Task: estimate the r²SCAN result for Mg3Cu2Zn7 (R-3m).
Answer: interband part of Im ε(ω) at a photon energy of 0.5 eV 91, interband part of Im ε(ω) at a photon energy of 0.75 eV 71, interband part of Im ε(ω) at a photon energy of 1 eV 72, interband part of Im ε(ω) at a photon energy of 1.25 eV 64, interband part of Im ε(ω) at a photon energy of 1.5 eV 48 and interband part of Im ε(ω) at a photon energy of 2 eV 23

Task: estimate the GW (G0W0 from r²SCAN) result for strontium zirconium selenide (Pnma).
Answer: calculated bandgap 1.07 eV

Task: estimate the r²SCAN result for SrNiSnAs (Cmcm).
Answer: EFG tensor eigenvalue V_zz for Sr 2.19 ×10²¹ V/m², strontium electric field gradient (EFG) asymmetry parameter 0.54, magnitude of the Sr quadrupole coupling constant 16.1 MHz, highest pure quadrupole resonance frequency of strontium 2.63 MHz, EFG tensor eigenvalue V_zz for Ni -1.28 ×10²¹ V/m² and nickel electric field gradient (EFG) asymmetry parameter 0.42

Q: What does r²SCAN shifted to the HSE06 gap give for K2TlAsF6 (P1)?
A: The refractive index at 589 nm in a direction 52° from the a axis is 1.58, the principal refractive index at 589 nm (axis inclined 9° to c) is 1.64 and the refractive index at 589 nm for light polarized at 28° to b is 1.65.